Calculated properties

Formula, Space group, System, Functional, Surface energy [J/m²]
HfIrAl5, P4/mmm, (101) surface, r2SCAN, 1.64
ThZr2Co9, R-3m, (01-12) surface, r2SCAN, 2.11
Ba(O2)2(100) surface, "C2/c, #15", -, r²SCAN+rVV10, 0.39
KScGe2O6(110) surface, "C2/c, #15", -, r2SCAN, 0.85
orthorhombic CaZrO3(001) surface, -, -, r²SCAN+rVV10, 1.50
Mn3Si(100) surface, "I-4, #82", -, r2SCAN, 1.75
Hf2SnN MAX phase, P63/mmc, (10-12) surface, r2SCAN, 1.45
PbSc2Te4, P2/m, (001) surface, r2SCAN, 0.20
ordered Zr0.2Ti0.8C(31-2) surface, "C2/m, #12", -, r2SCAN, 1.70
ordered Mg0.25Hg0.5Zn0.25Te(001) surface, "I-4, #82", -, r²SCAN+rVV10, 0.36
NaGaO2, Pna21, (110) surface, r2SCAN, 1.13
MnSn(BO3)2, R-3, (10-14) surface, r2SCAN, 0.95
Sc2BiO(103) surface, "P4/nmm, #129", -, r2SCAN, 0.10
MgCu2-type BaPt2(100) surface, -, -, r2SCAN, 0.94
LuNi5, P6/mmm, (11-21) surface, r2SCAN, 2.13
Cu2HgSiSe3S(110) surface, "Cm, #8", -, r2SCAN, 0.38